Calculated properties

At the DFT (r2SCAN) level, GdRu15RhGe15 in R3 shows a volume per atom of 15 Å3/atom. According to DFT (r2SCAN), a (30-1)-oriented surface of Al17P18H3 in Cm has a specific surface energy of 0.9 J m⁻². At the DFT (r2SCAN) level, Sr3GdSn12O15N in P3 (remark: the magnetic order is undecided) shows a magnetic moment per atom of 0.2 μB/atom. According to DFT (r2SCAN), ZrCoZn2 in I4/mmm has a crystallographic density D_x of 7.81 g/cc, an energy relative to competing phases of 149 meV per atom, an atomisation energy per atom of 3.48 eV atom⁻¹ and a total density of states (TDOS) at E_F of 0.43 per eV per atom.